DFT results

PET-OMat-S (machine-learned potential) run on TaSiC2 (No. 156), -1.5% equibiaxial strain in (0001), other strain components zero finished: strain energy per atom = 7.780 meV per atom, mean in-plane stress σ∥ (positive = tensile) = -7.056 GPa
DFT-PBE run on BiSbSe3, 2D slab, -2% uniaxial strain along the shortest lattice vector finished: conduction band minimum below the vacuum level = 4.96 eV
PBE0 run on ordered Mg0.5Zn0.5O (No. 160), +2.4% equibiaxial strain in (0001), other strain components zero finished: calculated electronic band gap = 3.93 eV; vs observed: Mg0.5Zn0.5O (alloy): band gap 4.5 eV (film, metastable solid solution)
DFT-PBEsol run on wurtzite CdSe finished: calculated smallest direct gap = 0.542 eV; vs observed: band gap 1.8 eV (0 K)